* Ga2Mg4Sr (100) surface (Cmmm), d_slab = 6.8 Å: r2SCAN+SOC density of states within about 0.2 eV of the Fermi level 0.739 states/eV per atom
* barium hexafluorotitanate (BaTiF6), film with its surfaces parallel to the (11-20) planes, approximately 7 Å thick: N12-SX theoretical smallest direct gap 6.924 eV